{"compound": "ZnIn2Te3Se", "space_group": "P1", "system": "F on Te's site, site 1a at 0.64 0.14 0.26", "method": "r2SCAN+rVV10 with HSE06 band edges", "transition level above valence band (+1/-1) [eV]": 0.85, "transition level below conduction band (+1/-1) [eV]": 0.79}
{"compound": "CdZn3Se4", "space_group": "P-4m2", "system": "N on Se's site, site 2g at 0 0.5 0.62", "method": "HSE06", "transition level above valence band (0/-1) [eV]": 0.10, "transition level below conduction band (0/-1) [eV]": 2.01}
{"compound": "Ge3SeS2", "space_group": "No. 11", "system": "missing S atom, Wyckoff 2e, x = 0.73, y = 0.25, z = 0.95", "method": "DD-RSH-CAM", "remark": "further charges may be stable", "transition level above valence band (+2/-1) [eV]": 0.50, "transition level below conduction band (+2/-1) [eV]": 0.35, "transition level above valence band (-1/-2) [eV]": 0.64, "transition level below conduction band (-1/-2) [eV]": 0.21}
{"compound": "Cu2CdGeTe3S", "space_group": "No. 8", "system": "S-site F", "method": "r2SCAN+rVV10 with HSE06 band edges", "transition level above valence band (+1/-1) [eV]": 0.33, "transition level below conduction band (+1/-1) [eV]": 0.43}